Simulation summary

Within rSCAN, tetragonal HfWSi (I4mm, No. 107) is found to have a ΔE_f of -0.2 eV atom⁻¹.

ScYAl2N4 (P4mm) was studied in MACE-MPA-0+D3(BJ) (machine-learned potential), where its ΔE_f equals -1.5 eV atom⁻¹.

Within MACE-MPA-0 (machine-learned potential), trigonal WHfCN (P3m1, No. 156) is found to have a ΔE_f of -0.5 eV atom⁻¹.

hexagonal Sn2Cu3Ag3 (P-6m2, No. 187) was studied in MACE-MPA-0 (machine-learned potential), where its ΔE_f equals 0.1 eV atom⁻¹.